Computed values

We ran DD-r2SCANH on NbCoTe2 (P3m1) and found that its computed widest gap near the Fermi level is 0.771 eV and its computed gap between filled and empty levels is 0.771 eV.
When mercury on the silver site in YAgS₂ (P2/m, monoclinic) (1/8 substitution) is calculated with HSE06 (remark: doubtful: the run may have ended in a false, metastable or unconverged electronic or spin state), the computed widest gap near the Fermi level is 1.499 eV, the computed gap between filled and empty levels is 0.000 eV, the net spin moment of the cell is 0.000 μB and the largest spin moment on one atom is 0.000 μB.